Simulation summary

monoclinic ScNbS4 (P2/m) by PBE+D3(BJ) => formation energy -1.38 eV/atom
zinc(II) oxide (ZnO) by PBE => formation energy -1.42 eV/atom; vs lab value: formation enthalpy = -83.17 kcal/mol (powder, 298 K, inactive, BET 0.5 m2/g)